C₂H₅* → CH₃CH* + H* on the Si-terminated NiSi₂(111) surface
functional: r²SCAN+rVV10//rev-vdW-DF2
remark: the same calculation in rev-vdW-DF2 missed its lab check
transition-state energy relative to the adsorbed reactant: 1.91 eV

reaction Ru(chd)(CO)3* → Ru(cyclo[CH2CHCHCHCHCH])(CO)3* + H* on Ru(0001) precovered with 1.3 chd per nm², 1.59 nm² cell, chd: 1,3-cyclohexadiene
functional: rev-vdW-DF2
remark: this method missed its lab check on clean surfaces' barriers; the search may have missed a lower arrangement of the layer
transition-state energy relative to the adsorbed reactant: 0.59 eV
energy of the activated complex relative to the reactant in the gas phase: -3.10 eV
TS energy shift, covered minus clean surface, gas-referenced: 0.09 eV

Ta(NH₃)F₅(ads) → Ta(NH₂)F₅(ads) + H(ads) on ε-TaN(10-11) (N termination)
functional: r²SCAN+rVV10//rev-vdW-DF2
remark: the same calculation in rev-vdW-DF2 missed its lab check; the barrier may be far too high, as the path may not begin at the reactant's lowest pose
transition-state energy relative to the adsorbed reactant: 1.76 eV

CHCO* → CHC* + O* on Co(0001)
functional: optB88-vdW//rev-vdW-DF2
remark: the same calculation in rev-vdW-DF2 missed its lab check
transition-state energy relative to the adsorbed reactant: 1.44 eV

the reaction Mo((CH3)3CN)(NH3)* → Mo(NH3)* + (CH3)3CN* on Mo/N-terminated β-Mo2N(001)
functional: RPBE//rev-vdW-DF2
remark: the program warned about an electronic state; the barrier may be too low, as DFT didn't follow the whole path
transition-state energy relative to the adsorbed reactant: 0.67 eV

surface reaction CH₃O_ads → HCHO_ads + H_ads on CoSi₂(110), Co/Si termination
functional: RPBE//rev-vdW-DF2
remark: the barrier may be too low, as DFT didn't follow the whole path
transition-state energy relative to the adsorbed reactant: 1.31 eV

SiBr₃I* → SiBr₂I* + Br* on the Si-terminated NbSi₂(10-12) surface
functional: rev-vdW-DF2
remark: this method missed its lab check; only an estimate, as no saddle converged
transition-state energy relative to the adsorbed reactant: 0.37 eV
energy of the activated complex relative to the reactant in the gas phase: -0.33 eV

the reaction cyclo[CCCHCHCH]* → CHCHCHCC* on Al-terminated θ-CuAl2(001)
functional: optB88-vdW//rev-vdW-DF2
remark: the same calculation in rev-vdW-DF2 missed its lab check; the surface itself rearranges
transition-state energy relative to the adsorbed reactant: 1.60 eV

acac ligand loss from Al(acac)* to give Al* + acac* on Rh(211), acac: acetylacetonate
functional: rev-vdW-DF2
remark: this method missed its lab check
transition-state energy relative to the adsorbed reactant: 1.68 eV

acac loss from adsorbed Ir(C₂H₄)(acac), giving Ir(C₂H₄)* + acac*, on Ir(211), acac: acetylacetonate
functional: r²SCAN+rVV10//rev-vdW-DF2
remark: the same calculation in rev-vdW-DF2 missed its lab check
transition-state energy relative to the adsorbed reactant: 0.46 eV

Al(CH₃)₃Cl* → Al(CH₃)₃* + Cl* on the Al-terminated RuAl(100) surface
functional: r²SCAN+rVV10//rev-vdW-DF2
remark: the same calculation in rev-vdW-DF2 missed its lab check; an adsorbate has partly split
transition-state energy relative to the adsorbed reactant: 0.08 eV

cyclo[C(CCH₃)CHCHCHCH]* → cyclo[C(CCH₃)CCHCHCH]* + H* on Al/Ni-terminated NiAl(110)
functional: RPBE//rev-vdW-DF2
transition-state energy relative to the adsorbed reactant: 0.57 eV